According to r²SCAN+rVV10, a Zn atom (in C2H5Zn; bonded to C, and to 3 Co of the surface) of the adsorbed product of the step ZnEt2 → ZnEt* + Et* on bare Co(0001) (coverage 1.19 per nm²) (remark: the product may have lower forms) has an interatomic distance between bonded Zn and C atoms of 1.96 Å, a minimum adsorbate–substrate bond length d(Zn–Co) of 2.49 Å, a longest Zn–Co bond length to the surface of 2.54 Å and a perpendicular height above the outermost heavy atom of the adsorbate-free substrate of 2.1 Å.